When SnIn2MgN4 in #121 is calculated with HSE12 (remark: without LO-TO splitting), the highest zone-center phonon frequency is 661 cm⁻¹. We ran r2SCAN on PdAuYLa in #216 and found that its calculated band gap is 0.00 eV.